Simulation summary

Crystal  Symmetry  System  Theory  Remark  Result
BiSF  P3m1, No. 156  -  PET-MAD-S 1.6+D3(BJ) (machine-learned potential)  -  mean atomic volume 20.4 A^3/atom
ZnCdMgO3  P63mc, No. 186  neutral Cd-site vacancy, 48-atom cell  PBEsol+SOC  doubtful: the moment doesn't fit the electron count, so bands are partly filled on this k-mesh  total spin moment per cell 1.725 μB; largest atomic spin magnetic moment 0.359 μB; max. abs. orbital moment on a single atom 0.004 μB
NiPdFe  I4mm, No. 107  neutral Ni-on-Fe antisite defect, 27-atom cell  DFT-PBEsol  -  mean density of states in a window of roughly ±0.4 eV centred on E_F 0.882 states/eV per atom; spin polarisation of the electronic states near the Fermi level -50.48 %; total spin moment per cell 31.82 μB; largest atomic spin magnetic moment 2.880 μB
Na4InRh3Se8  R-3m  -  DFT-HSE06  -  formation energy per atom -0.89 eV atom⁻¹
Bi3SbSe3Te3  Cm  Sn substituting for Bi (site 1 of 3), 1 in 12  r2SCAN+D3(BJ)  -  cell parameter a 7.314 Å; cell parameter along the b axis 4.230 Å; lattice parameter c 20.22 Å; average distance from the dopant site to its 6 nearest neighbors 3.028 Å; per-atom volume change ΔV/V_0 -1.046 %
Mo3Ti4  Cm, No. 8  (010) face, 4.7 Å film  optPBE-vdW  -  mean density of states in a window of roughly ±0.2 eV centred on E_F 1.231 states/eV per atom
NiMn2O8  P-3, No. 147  freestanding sheet, 2 layers  DFT-HSE06  -  largest atomic spin magnetic moment 1.634 μB
NiPdSb  F-43m, No. 216  (110) face, 6.2 Å film  DFT-r2SCAN  -  surface energy per unit area 1.15 J m⁻²
PtCs2Cl2Br2  Pmm2, No. 25  O atom occupying a Br lattice site, 1 in 8  r2SCAN+D3(BJ)  -  total spin moment per cell 1 μB; largest atomic spin magnetic moment 0.537 μB
CoMgGe  P4/nmm, No. 129  Rh atom occupying a Co lattice site, 1 in 8  AM05  -  mean density of states in a window of roughly ±0.4 eV centred on E_F 0.600 states/eV per atom
Ni2Fe2ZrHf11  Amm2, No. 38  -  DFT-r2SCAN  doubtful: a missing or small moment may come from starting with too little spin, or none  mean density of states in a window of roughly ±0.4 eV centred on E_F 0.948 states/eV per atom
ZrLaGe  I4/mmm, No. 139  Sn atom occupying a Ge lattice site, 1 in 10  DFT (LDA)  doubtful: it includes the strain energy of another functional's geometry  substitution energy E_sub 0.39 eV